Computed values

[r2SCAN shifted to the HSE06 gap] Fr3La(PO4)2 (P-3m1): direct optical absorption onset E_onset at 1 μm⁻¹ = 6.16 eV, calculated energy difference ΔE (absorption onset minus band gap) = 0.30 eV, direct optical absorption onset E_onset at 10 μm⁻¹ = 6.46 eV, 589 nm absorption coefficient due to k-conserving transitions = 0.00 per μm, theoretical maximum power conversion efficiency of a 0.5 μm thick solar cell from direct absorption = 0.0 %
[r2SCAN shifted to the HSE06 gap] RaHf(BO3)2 (R-3c): direct optical absorption onset E_onset at 1 μm⁻¹ = 6.99 eV, calculated energy difference ΔE (absorption onset minus band gap) = 0.93 eV, direct optical absorption onset E_onset at 10 μm⁻¹ = 7.21 eV, 589 nm absorption coefficient due to k-conserving transitions = 0.00 per μm, theoretical maximum power conversion efficiency of a 0.5 μm thick solar cell from direct absorption = 0.0 %
[r2SCAN shifted to the HSE06 gap+SOC] cesium nonachlorodibismuthate (P-3m1): direct optical absorption onset E_onset at 1 μm⁻¹ = 2.89 eV, calculated energy difference ΔE (absorption onset minus band gap) = 0.14 eV, direct optical absorption onset E_onset at 10 μm⁻¹ = 3.11 eV, 589 nm absorption coefficient due to k-conserving transitions = 0.00 per μm, theoretical maximum power conversion efficiency of a 0.5 μm thick solar cell from direct absorption = 5.6 %
[r2SCAN+rVV10 shifted to the HSE06 gap] C12H20Cl8N2Ni3O2 (P-1): direct optical absorption onset E_onset at 1 μm⁻¹ = 4.42 eV, calculated energy difference ΔE (absorption onset minus band gap) = 0.25 eV, direct optical absorption onset E_onset at 10 μm⁻¹ = 5.06 eV, 589 nm absorption coefficient due to k-conserving transitions = 0.00 per μm, theoretical maximum power conversion efficiency of a 0.5 μm thick solar cell from direct absorption = 0.0 %
[r2SCAN+rVV10 shifted to the HSE06 gap] Na8OI3Br3 (R-3m): direct optical absorption onset E_onset at 1 μm⁻¹ = 4.05 eV, calculated energy difference ΔE (absorption onset minus band gap) = 0.14 eV, direct optical absorption onset E_onset at 10 μm⁻¹ = 5.50 eV, 589 nm absorption coefficient due to k-conserving transitions = 0.00 per μm, theoretical maximum power conversion efficiency of a 0.5 μm thick solar cell from direct absorption = 0.0 %
[r2SCAN+rVV10 shifted to the HSE06 gap] C11H11N3O2S (P-1): direct optical absorption onset E_onset at 1 μm⁻¹ = 4.36 eV, calculated energy difference ΔE (absorption onset minus band gap) = 0.12 eV, direct optical absorption onset E_onset at 10 μm⁻¹ = 4.86 eV, 589 nm absorption coefficient due to k-conserving transitions = 0.00 per μm, theoretical maximum power conversion efficiency of a 0.5 μm thick solar cell from direct absorption = 0.0 %
[r2SCAN shifted to the HSE06 gap] monocalcium aluminate (P21/m): direct optical absorption onset E_onset at 1 μm⁻¹ = 6.99 eV, calculated energy difference ΔE (absorption onset minus band gap) = 0.11 eV, direct optical absorption onset E_onset at 10 μm⁻¹ = 7.44 eV, 589 nm absorption coefficient due to k-conserving transitions = 0.00 per μm, theoretical maximum power conversion efficiency of a 0.5 μm thick solar cell from direct absorption = 0.0 %
[r2SCAN shifted to the HSE06 gap] RbC2AsO6 (C2/c): direct optical absorption onset E_onset at 1 μm⁻¹ = 6.31 eV, calculated energy difference ΔE (absorption onset minus band gap) = 0.11 eV, direct optical absorption onset E_onset at 10 μm⁻¹ = 6.39 eV, 589 nm absorption coefficient due to k-conserving transitions = 0.00 per μm, theoretical maximum power conversion efficiency of a 0.5 μm thick solar cell from direct absorption = 0.0 %
[r2SCAN+U shifted to the HSE06 gap] NaNi4(PO4)3 (Pnnm): direct optical absorption onset E_onset at 1 μm⁻¹ = 4.88 eV, calculated energy difference ΔE (absorption onset minus band gap) = 0.44 eV, direct optical absorption onset E_onset at 10 μm⁻¹ = 5.40 eV, 589 nm absorption coefficient due to k-conserving transitions = 0.00 per μm, theoretical maximum power conversion efficiency of a 0.5 μm thick solar cell from direct absorption = 0.0 %
[r2SCAN+rVV10 shifted to the HSE06 gap] (NO)(SO3Cl) (P21/c): direct optical absorption onset E_onset at 1 μm⁻¹ = 3.38 eV, calculated energy difference ΔE (absorption onset minus band gap) = 0.00 eV, direct optical absorption onset E_onset at 10 μm⁻¹ = 3.39 eV, 589 nm absorption coefficient due to k-conserving transitions = 0.00 per μm, theoretical maximum power conversion efficiency of a 0.5 μm thick solar cell from direct absorption = 1.8 %
[r2SCAN+U shifted to the HSE06 gap] tetragonal spinel nickel chromite: direct optical absorption onset E_onset at 1 μm⁻¹ = 3.39 eV, calculated energy difference ΔE (absorption onset minus band gap) = 0.17 eV, direct optical absorption onset E_onset at 10 μm⁻¹ = 3.97 eV, 589 nm absorption coefficient due to k-conserving transitions = 0.00 per μm, theoretical maximum power conversion efficiency of a 0.5 μm thick solar cell from direct absorption = 1.8 %
[r2SCAN+rVV10 shifted to the HSE06 gap] PbAcO2I (P21/m): direct optical absorption onset E_onset at 1 μm⁻¹ = 4.31 eV, calculated energy difference ΔE (absorption onset minus band gap) = 0.43 eV, direct optical absorption onset E_onset at 10 μm⁻¹ = 4.67 eV, 589 nm absorption coefficient due to k-conserving transitions = 0.00 per μm, theoretical maximum power conversion efficiency of a 0.5 μm thick solar cell from direct absorption = 0.0 %
[r2SCAN shifted to the HSE06 gap+SOC] FrLi2I3 (francium lithium iodide) (P-4m2): direct optical absorption onset E_onset at 1 μm⁻¹ = 4.64 eV, calculated energy difference ΔE (absorption onset minus band gap) = 0.05 eV, direct optical absorption onset E_onset at 10 μm⁻¹ = 5.50 eV, 589 nm absorption coefficient due to k-conserving transitions = 0.00 per μm, theoretical maximum power conversion efficiency of a 0.5 μm thick solar cell from direct absorption = 0.0 %
[r2SCAN+rVV10 shifted to the HSE06 gap] C12H16N2O5 (P-1): direct optical absorption onset E_onset at 1 μm⁻¹ = 4.82 eV, calculated energy difference ΔE (absorption onset minus band gap) = 0.38 eV, direct optical absorption onset E_onset at 10 μm⁻¹ = 5.30 eV, 589 nm absorption coefficient due to k-conserving transitions = 0.00 per μm, theoretical maximum power conversion efficiency of a 0.5 μm thick solar cell from direct absorption = 0.0 %
[r2SCAN shifted to the HSE06 gap] soddyite (U2SiO8·2H2O): direct optical absorption onset E_onset at 1 μm⁻¹ = 4.12 eV, calculated energy difference ΔE (absorption onset minus band gap) = 0.05 eV, direct optical absorption onset E_onset at 10 μm⁻¹ = 4.23 eV, 589 nm absorption coefficient due to k-conserving transitions = 0.00 per μm, theoretical maximum power conversion efficiency of a 0.5 μm thick solar cell from direct absorption = 0.0 %
[r2SCAN shifted to the HSE06 gap] Mg2AlPaS6 (magnesium aluminum protactinium sulfide) (R3): direct optical absorption onset E_onset at 1 μm⁻¹ = 2.98 eV, calculated energy difference ΔE (absorption onset minus band gap) = 0.23 eV, direct optical absorption onset E_onset at 10 μm⁻¹ = 3.25 eV, 589 nm absorption coefficient due to k-conserving transitions = 0.00 per μm, theoretical maximum power conversion efficiency of a 0.5 μm thick solar cell from direct absorption = 4.4 %
[r2SCAN+rVV10 shifted to the HSE06 gap] C5H6N2OSe (P21/c): direct optical absorption onset E_onset at 1 μm⁻¹ = 3.40 eV, calculated energy difference ΔE (absorption onset minus band gap) = 0.18 eV, direct optical absorption onset E_onset at 10 μm⁻¹ = 3.48 eV, 589 nm absorption coefficient due to k-conserving transitions = 0.00 per μm, theoretical maximum power conversion efficiency of a 0.5 μm thick solar cell from direct absorption = 1.6 %
[r2SCAN shifted to the HSE06 gap] Ca3Al2N4 (C2/c): direct optical absorption onset E_onset at 1 μm⁻¹ = 4.08 eV, calculated energy difference ΔE (absorption onset minus band gap) = 0.33 eV, direct optical absorption onset E_onset at 10 μm⁻¹ = 4.57 eV, 589 nm absorption coefficient due to k-conserving transitions = 0.00 per μm, theoretical maximum power conversion efficiency of a 0.5 μm thick solar cell from direct absorption = 0.0 %
[r2SCAN+rVV10 shifted to the HSE06 gap] C2H5Cl (P21/c): direct optical absorption onset E_onset at 1 μm⁻¹ = 7.48 eV, calculated energy difference ΔE (absorption onset minus band gap) = 0.29 eV, direct optical absorption onset E_onset at 10 μm⁻¹ = 8.46 eV, 589 nm absorption coefficient due to k-conserving transitions = 0.00 per μm, theoretical maximum power conversion efficiency of a 0.5 μm thick solar cell from direct absorption = 0.0 %
[r2SCAN+rVV10 shifted to the HSE06 gap] C11H10BrNO2 (P21): direct optical absorption onset E_onset at 1 μm⁻¹ = 4.00 eV, calculated energy difference ΔE (absorption onset minus band gap) = 0.09 eV, direct optical absorption onset E_onset at 10 μm⁻¹ = 4.22 eV, 589 nm absorption coefficient due to k-conserving transitions = 0.00 per μm, theoretical maximum power conversion efficiency of a 0.5 μm thick solar cell from direct absorption = 0.0 %
[r2SCAN+rVV10 shifted to the HSE06 gap] BaCaPb2Cl8 (barium calcium lead chloride) (Pmmm): direct optical absorption onset E_onset at 1 μm⁻¹ = 4.88 eV, calculated energy difference ΔE (absorption onset minus band gap) = 0.61 eV, direct optical absorption onset E_onset at 10 μm⁻¹ = 5.34 eV, 589 nm absorption coefficient due to k-conserving transitions = 0.00 per μm, theoretical maximum power conversion efficiency of a 0.5 μm thick solar cell from direct absorption = 0.0 %
[r2SCAN+U shifted to the HSE06 gap] BaMnWO6 (barium manganese tungsten oxide) (P312): direct optical absorption onset E_onset at 1 μm⁻¹ = 3.75 eV, calculated energy difference ΔE (absorption onset minus band gap) = 0.10 eV, direct optical absorption onset E_onset at 10 μm⁻¹ = 4.09 eV, 589 nm absorption coefficient due to k-conserving transitions = 0.00 per μm, theoretical maximum power conversion efficiency of a 0.5 μm thick solar cell from direct absorption = 0.4 %
[r2SCAN+rVV10 shifted to the HSE06 gap] C4H10Cl2CuN2O4 (C2/c): direct optical absorption onset E_onset at 1 μm⁻¹ = 3.83 eV, calculated energy difference ΔE (absorption onset minus band gap) = 0.04 eV, direct optical absorption onset E_onset at 10 μm⁻¹ = 5.65 eV, 589 nm absorption coefficient due to k-conserving transitions = 0.00 per μm, theoretical maximum power conversion efficiency of a 0.5 μm thick solar cell from direct absorption = 0.2 %
[r2SCAN+rVV10 shifted to the HSE06 gap] C6H2O2Br4 (P21/c): direct optical absorption onset E_onset at 1 μm⁻¹ = 4.22 eV, calculated energy difference ΔE (absorption onset minus band gap) = 0.57 eV, direct optical absorption onset E_onset at 10 μm⁻¹ = 4.38 eV, 589 nm absorption coefficient due to k-conserving transitions = 0.00 per μm, theoretical maximum power conversion efficiency of a 0.5 μm thick solar cell from direct absorption = 0.0 %